When an N atom (in C6H18N3Ta; bonded to 2 C and Ta; N-C 1.44 to 1.45 Å, N-Ta 2.04 Å) of the adsorbed product of the step O-H* + O-Ta(NMe2)4* → (O)2Ta(NMe2)3* + HNMe2 (earlier: Ta(NMe2)5 binds at O-H and loses NMe2 as HNMe2) on (0001) face of hexagonal-phase La2O3 after hydroxylation, with OH at an areal density of 10.0 nm⁻² (coverage 0.83 per nm²) is calculated with r2SCAN ΔSCF on r2SCAN+rVV10 geometries (remark: not checked against measurements; one of several forms of this termination; the surface is metastable, as it has a lower form; the product may have lower forms), the initial-state part of the N 1s shift (relative to N bonded to 2 C and Ta in gaseous Ta(NMe2)5, a mean over 5 such atoms) is -0.89 eV.